ωB97X gives ZnHg3S4 (space group P-43m) (remark: doubtful: it includes the strain energy of another functional's geometry) an E_mix (ref. ZnS and HgS, both F-43m) of 11.26 meV/atom.
r2SCAN meta-GGA predicts that Zn3HgS4 (space group P-43m) has an E_mix (ref. ZnS and HgS, both F-43m) of 18.69 meV/atom.